First-principles data

Calculations on Ag3Al(001) (space group C2/c) (7.0 Å slab) with PBEsol yield a calculated band gap of 0.00 eV. Calculations on Cu3LiSe4Zr (space group P-43m) with PBEsol yield a calculated band gap of 1.52 eV. Calculations on InPoRb(001) (space group Cmcm) (8.3 Å slab) with TM yield a calculated band gap of 0.71 eV. With MS-B86bl, we obtain for Co2Mo3NiSi3(11-20) (space group P3m1) (7.6 Å slab) a calculated band gap of 0.00 eV. Calculations on Cd2S4SeZn3(010) (space group Imm2) (7.9 Å slab) with HSE06 yield a calculated band gap of 2.51 eV. Calculations on Ag3SiTe4 (space group I-42m) with HSE06 yield a calculated band gap of 0.00 eV. Calculations on the (100) surface of CuIrS2 (space group P2/m) (17.7 Å film) with HSE06 yield a calculated band gap of 1.33 eV. Calculations on P2ScTi2Zr(100) (space group I4mm) (5.5 Å slab) with HSE12s yield a calculated band gap of 0.00 eV. With HISS+SOC, we obtain for the (11-20) surface of BiInO3 (space group R3c) (11.7 Å film) a calculated band gap of 3.98 eV. With PBEsol+DMFT, we obtain for Fe2PbRh8Sn3Zn2 (space group I4/mmm) a calculated band gap of 0.00 eV. With HISS, we obtain for Ni4Sn2YZn(11-20) (space group R-3m) (6.3 Å slab) a calculated band gap of 0.00 eV. Calculations on CrGeMn2N(100) (space group I4/mcm) (10.3 Å slab) with HSE06 yield a calculated band gap of 0.00 eV. Calculations on AgGe2PdPt4 (space group Cm) with PBEsol yield a calculated band gap of 0.00 eV. With LDA, we obtain for GeSnTe2(100) (space group Fdd2) (19.4 Å slab) a calculated band gap of 0.25 eV. Calculations on a (0001) film of Sc2Ni6Si (about 11 Å thick (on the ordered crystal's own axes), with Fe for the outermost Ni) with r2SCAN yield a calculated band gap of 0.00 eV. Calculations on AsNbNi(100) (space group Pnma) (6.2 Å slab) with PBEsol+DMFT yield a calculated band gap of 0.00 eV.